Simulation summary

When a two-dimensional crystal of WSSe [#160] (2 ML) is calculated with DFT-LDA (remark: doubtful), the CBM depth below vacuum is 4.82 eV.